Calculated properties

When the reaction B-N + H2 → B-H + H-N of one molecule with one B-N bond in amorphous sp²-bonded BN (at one 1.51 Å bond picked for a low transition state and for a low product, with the attacked B bonded to 3 N, and the leaving N to 3 B at angles of 105° and 135° to the bond, before the molecule comes) is calculated with r2SCAN+rVV10 (remark: the glass is a bond-switching model), the net charge on the attacked B by Bader partitioning is 2.28 e and the net Bader charge on the departing N is -2.23 e.

When the reaction B-N + NH3 → B-NH2 + H-N of one molecule with one B-N bond in Si$_{28}$B$_{24}$N$_{54}$C$_8$H$_{10}$ model of amorphous SiBCN with 8 at.% hydrogen (at one 1.48 Å bond picked for a low transition state, with the attacked B bonded to 2 N and 1 C, and the leaving N to 2 B and 1 Si at angles of 102° and 112° to the bond, before the molecule comes) is calculated with r2SCAN+rVV10 (remark: the glass is a bond-switching model), the net charge on the attacked B by Bader partitioning is 2.16 e and the net Bader charge on the departing N is -2.28 e.

When the reaction B-O + HCl → B-Cl + H-O of one molecule with one B-O bond in borophosphosilicate glass with three B and two P to 14 Si (modelled as Si28B6P4O75) (at one 1.37 Å bond picked for a low transition state, with the attacked B bonded to 3 O, and the leaving O to 1 B and 1 Si at an angle of 127° to the bond, before the molecule comes) is calculated with r2SCAN+rVV10 (remark: the glass is a bond-switching model), the net charge on the attacked B by Bader partitioning is 2.43 e and the net Bader charge on the departing O is -1.62 e.

When the reaction B-O + H2O → B-OH + H-O of one molecule with one B-O bond in Si$_{30}$B$_8$O$_{72}$ model of borosilicate glass with four B for every 15 Si (transition-state structure at a typical bond of length 1.36 Å, where the B under attack has 3 O neighbors and the departing O has 1 B and 1 Si, at 125° to the bond) is calculated with r2SCAN+rVV10 (remark: the glass is a bond-switching model), the net charge on the attacked B by Bader partitioning is 2.43 e, the net Bader charge on the departing O is -1.52 e, the atoms-in-molecules (AIM) net charge of the molecule's oxygen is -1.34 e and the net Bader charge on the transferring H is 0.64 e.